Computed values

## amorphous ternary oxide containing indium and zinc in a mole ratio of 2 to 1, 10 O atoms (those within 4 Å of the defect) at an O vacancy (charge 0; the missing O was bonded to 3 In and 1 Zn; nearest metals In at 1.6 Å, Zn at 1.8 Å, In at 2.0 Å, In at 2.9 Å and In at 3.7 Å)
DFT (r2SCAN) results
remark: not checked against measurements; a learned potential made the glass; includes a lasting rearrangement of the glass
initial-state contribution to the mean oxygen 1s binding-energy shift from the same atoms in the absence of the defect: 0.20 eV